Calculated properties

Task: estimate the hybrid DFT (HSE06) result for K2HgTiTe4 in I-42m.
Answer: calculated band gap 2.0 eV

Task: estimate the r2SCANh result for Ag15B16BrO32 in P1, No. 1.
Answer: calculated Eg^SOC 2.57 eV, crystal density 4.21 g cm⁻³ and energy above the convex hull of competing phases 89 meV per atom

Q: What does DFT (r2SCAN) give for a Li7AgCo8C32O32(0001) slab in R3m, No. 160 (no spin)?
A: The surface formation energy is 0.1 J m-2.

Task: estimate the DFT (r2SCAN) result for InPO4 in Pnma, No. 62.
Answer: ΔEf -2.2 eV/atom

Q: What does hybrid DFT (HSE06) give for Hf2N2Te in Immm, No. 71 (carriers: holes)?
A: The hole mass mh along the lowest-mass direction with the HSE06 hybrid functional is 0.31 m0, the mh* in the heaviest direction (HSE06) is 29.36 m0, the assured DOS mass md* for holes from HSE06 is 1.28 m0, the p-type Fermi surface complexity factor calculated with the HSE06 hybrid functional is 5.7, the assured valence-band Fermi surface complexity factor Nv*K* from HSE06 is 3.7 and the minimum vertical separation between the two highest valence bands near the VBM (HSE06) is 0.85 eV.

Q: What does band alignment (HSE06, as a correction to r2SCAN) give for an ordered TbGa0.5Al0.5O3(100) slab in P2_1/c, No. 14 (against: GaN) (remark: 4f levels left out)?
A: The ΔEc relative to GaN (HSE06) is 2.52 eV, the valence-band discontinuity ΔEv seen by holes from GaN (HSE06 hybrid functional) is 1.14 eV and the minimum band offset relative to GaN (HSE06) is 1.14 eV.

Task: estimate the r2SCAN+D4 result for Pt3Bi5Se in P31m, No. 157.
Answer: crystal density 12.44 g cm⁻³, energy above the convex hull of competing phases 51 meV per atom and total density of states (TDOS) at EF 0.42 per eV per atom

Task: estimate the hybrid DFT (HSE06) result for Mg7PtMo16O56 in P1, No. 1.
Answer: calculated band gap 3.2 eV

Task: estimate the DFT (r2SCAN) result for Mg2SnSeI4 in Cmcm.
Answer: ΔEf -0.9 eV/atom

Q: What does DFT (r2SCAN) give for a neutral Cu vacancy in Na5CuP2 in P63/mmc (Cu-rich)?
A: The E_form is 0.9 eV.

Task: estimate the r2SCAN+rVV10 result for LiBi4S7 in P-3m1, No. 164.
Answer: surface energy γ of the lowest-energy face in its most stable termination 0.13 J m-2 and WF of the most easily formed facet in its most stable termination 6.16 eV

Q: What does DFT (r2SCAN) give for Hf12Re5Os4Ag5 in Cmmm, No. 65?
A: The volume per atom is 18 A^3/atom.

Q: What does DFT (r2SCAN) give for MgGa2SiN4 in I-42m, No. 121?
A: The B0 is 194 GPa.

Q: What does r2SCAN+rVV10 give for Ga2AlAs3 in I-4m2, No. 119?
A: The ΔEf is -0.5 eV/atom.

Q: What does r2SCAN+rVV10 give for VO2F·H2O in P2_1, No. 4?
A: The shear elastic modulus is 31 GPa and the Young's modulus E is 73 GPa.

Task: estimate the hybrid DFT (HSE06) result for Cs4Na3CaSbTe3 in C2/m, No. 12.
Answer: calculated band gap 2.0 eV